{"compound": "ordered Mg0.5Zn0.5Se", "space_group": "P3m1", "system": "zinc vacancy", "method": "r2SCAN+rVV10 with HSE06 band edges", "number of unpaired electrons in the +2 charge state": 0.00, "number of unpaired electrons in the -1 charge state": 1, "number of unpaired electrons in the -2 charge state": 0.00}
{"compound": "AlIn2As3", "space_group": "I-4m2", "system": "arsenic-on-aluminum antisite defect", "method": "r2SCAN+rVV10 with HSE06 band edges", "number of unpaired electrons in the +2 charge state": 0.00, "number of unpaired electrons in the +1 charge state": 1, "number of unpaired electrons in the 0 charge state": 0.00}
{"compound": "bismuth tellurium iodide", "space_group": "P2_1/m", "system": "manganese substituting for bismuth", "method": "r2SCAN+rVV10 with HSE06 band edges", "number of unpaired electrons in the +1 charge state": 3, "number of unpaired electrons in the 0 charge state": 4, "number of unpaired electrons in the -1 charge state": 5}
{"compound": "defect chalcopyrite zinc gallium sulfide", "space_group": "I-4", "system": "gallium interstitial", "method": "r2SCAN with HSE06 band edges", "number of unpaired electrons in the +3 charge state": 0.00, "number of unpaired electrons in the +1 charge state": 0.00, "number of unpaired electrons in the 0 charge state": 1, "number of unpaired electrons in the -1 charge state": 0.00}
{"compound": "GaLiK2F6", "space_group": "Fm-3m", "system": "lithium vacancy", "method": "r2SCAN with HSE06 band edges", "remark": "further charges may be stable", "number of unpaired electrons in the 0 charge state": 1, "number of unpaired electrons in the -1 charge state": 0.00}
{"compound": "Ni3Ta2S8", "space_group": "Pbam", "system": "tantalum interstitial", "method": "r2SCAN with HSE06 band edges", "remark": "further charges may be stable", "number of unpaired electrons in the +3 charge state": 2, "number of unpaired electrons in the +2 charge state": 3}
{"compound": "ZrRhNaO4", "space_group": "Imma", "system": "rhodium-on-sodium antisite defect", "method": "r2SCAN with HSE06 band edges", "remark": "further charges may be stable", "number of unpaired electrons in the +1 charge state": 3, "number of unpaired electrons in the 0 charge state": 2, "number of unpaired electrons in the -1 charge state": 1, "number of unpaired electrons in the -2 charge state": 0.00, "number of unpaired electrons in the -4 charge state": 2}
{"compound": "β-LiAsSe2", "system": "lithium vacancy", "method": "r2SCAN with HSE06 band edges", "remark": "further charges may be stable", "number of unpaired electrons in the +1 charge state": 0.00, "number of unpaired electrons in the 0 charge state": 1, "number of unpaired electrons in the -1 charge state": 0.00}